DFT-r2SCAN gives Ni_i in amorphous HfSiO4 (for q = +2, averaged over cells with only the lowest-energy site of each counted) (remark: this method missed its lab check; a learned potential made the glass) a dNN of Ni of 1.95 Å. DFT-r2SCAN predicts that an extra Ni atom in amorphous SiO2 of ordinary density, built by bond switching (charge 0, mean over cells' lowest sites) (remark: this method missed its lab check; the glass is a bond-switching model) has a dNN of Ni of 1.77 Å.